LDA run on MgHgTe2 [R3m] finished: volume = 32.7 Å³ per atom
rev-vdW-DF2 run on WMo3Te8 [Pmm2], -1.6% biaxial strain in the (010) plane (remark: doubtful) finished: electron effective mass = 0.43 electron masses